DFT results

- a-HfO2 with an OH site density of 6.7 sites/nm², reaction O-[C3H9Si]* + Hf(MeCp)2Me2 → O-Hf(MeCp)2Me* + [C3H9Si]Me (Hf(MeCp)2Me2 = dimethylbis(methylcyclopentadienyl)hafnium) at a full inhibitor layer of (dimethylamino)trimethylsilane (bound by SiMe3(NMe2) + H* → SiC3H9* + C2H7N; 2.5 per nm²), less one molecule per cell,, 1.19 nm² slab cell, gas phase at 10 Pa: transition-state theory on rev-vdW-DF2//r2SCAN+rVV10 (remark: not checked against measurements; a higher saddle may lie on the way; an unconfirmed saddle; one patch of a glass that a learned potential made; with estimated vibrations) lg(k/s⁻¹) for the reaction starting from the adsorbed state, 250 °C -20.9
- a-SiO2 with an OH site density of 4.1 sites/nm², reaction O-H* + Mo(cht)(CO)3 → O-Mo(CO)3(cht·H)* (Mo(cht)(CO)3 = tricarbonyl(cycloheptatriene)molybdenum) at a full inhibitor layer of butylphosphonic acid (bound by BuPO3H2 + OH* → PC4H10O3* + H2O; 3.4 per nm²), 1.45 nm² slab cell, gas phase at 10 Pa: transition-state theory on HSE06-D3(BJ)//r2SCAN+rVV10 (remark: not checked against measurements; an unconfirmed saddle; one patch of a glass that a learned potential made; the slab has a lower form; with estimated vibrations) lg(k/s⁻¹) for the reaction starting from the adsorbed state, 250 °C -14.9
- hydroxylated monoclinic ZrO2(-111) facet bearing 4.5 bridging OH groups per square nanometer, reaction [C4H8O]H* + MoO2Cl2 → [C4H8O]MoOCl2(OH)* at a full inhibitor layer of butanal (bound by butanal + H* → C4H9O*; 3.0 per nm²), less one molecule per cell,, 1.33 nm² slab cell, gas phase at 10 Pa: transition-state theory on optB88-vdW//r2SCAN+rVV10 (remark: not checked against measurements; with estimated vibrations) lg(k/s⁻¹) for the reaction starting from the adsorbed state, 400 °C -2.9
- pristine W(110), reaction [S]* + Mo(NMe2)4 → NMe2* + [S]Mo(NMe2)3* (Mo(NMe2)4 = tetrakis(dimethylamido)molybdenum) at a full inhibitor layer of butanethiol (bound by BuSH → C4H9* + S* + ½ H2; 2.7 per nm²), less one molecule per cell,, 1.48 nm² slab cell, gas phase at 10 Pa: transition-state theory on optB88-vdW//r2SCAN+rVV10 (remark: not checked against measurements; from a constrained structure, not a true saddle; its electronic state is in doubt; the top may be a constrained point on the way into the layer; with estimated vibrations) lg(k/s⁻¹) for the reaction starting from the adsorbed state, 250 °C -1.2
- pristine Cu(111), reaction HfCp(NMe2)3 → Hf(C5H5)(NMe2)2* + NMe2* (HfCp(NMe2)3 = (cyclopentadienyl)tris(dimethylamido)hafnium) at a full inhibitor layer of 3-hexyne (bound by hexyne → C6H9* + ½ H2; 2.7 per nm²), 1.48 nm² slab cell, gas phase at 10 Pa: transition-state theory on optB88-vdW//r2SCAN+rVV10 (remark: not checked against measurements; from a constrained structure, not a true saddle; with estimated vibrations) lg(k/s⁻¹) for the reaction starting from the adsorbed state, 250 °C -17.6
- amorphous Si3N4 surface with 4.3 NH2 nm⁻² and 4.3 NH nm⁻², reaction RuCpEt(CO)2 → Ru(C5H5)Et(CO)* + CO (RuCpEt(CO)2 = dicarbonyl(cyclopentadienyl)(ethyl)ruthenium), 1.16 nm² slab cell, gas phase at 10 Pa: transition-state theory on optB88-vdW//r2SCAN+rVV10 (remark: r2SCAN+rVV10 missed its lab check on sticking probabilities; an approximate top, which may be no true saddle; its edge-sharing tetrahedra may be unusually reactive; one patch of a glass that a learned potential made; the slab has a lower form; with estimated vibrations) lg(k/s⁻¹) for the reaction starting from the adsorbed state, 250 °C -6.7
- a-Al2O3 with an OH site density of 7.2 sites/nm², reaction O-H* + MoO2Cl2 → O-MoO2Cl* + HCl at a full inhibitor layer of 1,2-ethanedithiol (bound by ethanedithiol + OH* → C2H5S2* + H2O; 2.7 per nm²), less one molecule per cell,, 1.11 nm² slab cell, gas phase at 10 Pa: transition-state theory on rev-vdW-DF2//r2SCAN+rVV10 (remark: not checked against measurements; one patch of a glass that a learned potential made; the slab has a lower form; with estimated vibrations) lg(k/s⁻¹) for the reaction starting from the adsorbed state, 400 °C 5.5
- pristine Mo(110), reaction Mo(PhEt)2 → Mo(PhEt)* + PhEt* (Mo(PhEt)2 = bis(ethylbenzene)molybdenum) at a full inhibitor layer of butanal (bound by butanal → C4H7O* + ½ H2; 5.9 per nm²), less one molecule per cell,, 1.54 nm² slab cell, gas phase at 10 Pa: transition-state theory on rev-vdW-DF2//r2SCAN+rVV10 (remark: not checked against measurements; a structure isn't fully relaxed; from a constrained structure, not a true saddle; the inhibitors move aside, over an unknown barrier; with estimated vibrations) lg(k/s⁻¹) for the reaction starting from the adsorbed state, 250 °C -63.7
- bare Ru(0001), reaction [C2H3O2]* + Hf(MeCp)2Me(OMe) → Me* + [C2H3O2]Hf(MeCp)2(OMe)* (Hf(MeCp)2Me(OMe) = methoxo(methyl)bis(methylcyclopentadienyl)hafnium) at a full inhibitor layer of acetic acid (bound by AcOH → C2H3O2* + ½ H2; 7.6 per nm²), less one molecule per cell,, 1.57 nm² cell, gas at 10 Pa: transition-state theory on rev-vdW-DF2//r2SCAN+rVV10 (remark: not checked against measurements; a higher saddle may lie on the way; an unconfirmed saddle; with estimated vibrations) lg(k/s⁻¹) for the reaction starting from the adsorbed state, 250 °C -12.9
- amorphous TiO2 with 4.1 OH per nm², reaction Ru(tmm)(CO)3 → Ru(tmm)(CO)2* + CO (Ru(tmm)(CO)3 = tricarbonyl(trimethylenemethane)ruthenium) at a full inhibitor layer of ethanol (bound by EtOH + OH* → C2H5O* + H2O; 4.1 per nm²), 1.46 nm² cell, gas at 10 Pa: transition-state theory on HSE06-D3(BJ)//r2SCAN+rVV10 (remark: not checked against measurements; one patch of a glass that a learned potential made; with estimated vibrations) lg(k/s⁻¹) for the reaction starting from the adsorbed state, 250 °C -6.9